Calculated properties

compound  space group  system  method  remark  engineering shear strain at the peak stress [%]
scandium trialuminide  #221  L12 structure, in shear on (110) along [001], other stresses relaxed  DFT-PBEsol  not checked against measurements; in r2SCAN an instability sets in before the peak  36.8